Computed values

[PBE] indium monotelluride, free-standing 2D crystal, under an in-plane biaxial strain of +0.5%: VBM depth below vacuum = 5.40 eV